Simulation summary

With rev-vdW-DF2, we obtain for orthorhombic PtLi2S2 in Cmc21, #36 a magnetic moment of 0.00 μB per atom.